Computed values

DFT (r2SCAN) predicts that Ta<sub>Ti</sub> in rocksalt CTi (on 1 of 16 sublattice sites) has an average DOS within approximately ±0.4 eV of the Fermi level of 0.154 states/eV per atom. LAK gives Hf<sub>Zr</sub> in N<sub>3</sub>TiZr<sub>2</sub> in I4/mmm, tetragonal (on 1 of 10 sublattice sites) an average DOS within approximately ±0.4 eV of the Fermi level of 0.380 states/eV per atom.